Crystal & Symmetry & Case & Theory & Remark & ⁹¹Zr isotropic hyperfine coupling constant [MHz] \\
\hline
ZrHfO$_4$ & No. 7 & Ga$_\text{Hf}$, polar orthorhombic phase, Hf and Zr in alternate (001) planes, charge +1, spin 1, about C1 symmetry, nucleus: Zr with 7 O at 2.02 to 2.35 Å, 2.35 Å from the atom with the most spin & PBEsol on HSE06 geometries & a lower, rearranged state exists; the isotropic part is numerically unsure by about 3 MHz; the isotropic part lacks core polarization & 3.55 \\
m-ZrO$_2$ & - & (C$_\text{O}$–V$_\text{O}$) defect complex, charge -1, spin 1/2, on the O site with 4 Zr at a mean 2.21 Å and the O site with 3 Zr at a mean 2.09 Å, about C1 symmetry, nucleus: Zr with 6 O at 2.10 to 2.30 Å and 1 C at 2.19 Å, 6.19 Å from the atom with the most spin & PBEsol on HSE06 geometries & hardly checked against measurements for such a metal; much of the isotropic part may be the PAW potential's error; the isotropic part is numerically unsure by about 3 MHz; the orbital term is left out, and may be large; the isotropic part lacks core polarization & -13.1 \\